GGA-PBEsol gives a neutral La interstitial in Ce2LaO3 (P-3m1) (24-atom cell) (remark: doubtful) an electronic density of states near the Fermi level (within about 0.4 eV) of 1.269 states/eV per atom.
GGA-PBE predicts that a (101)-oriented surface of KInTe2 (I4/mcm) (8.3 Å thick) has an electron affinity of 3.1 eV.
PBE0@PBE gives a two-dimensional structure of BiInSe3 (R3m) (2-layer-thick film) (remark: doubtful) an ionization energy of 5.8 eV.
GFN1-xTB (tight binding) gives Al4P3As (R3m) a cell volume per atom of 21 Å^3/atom.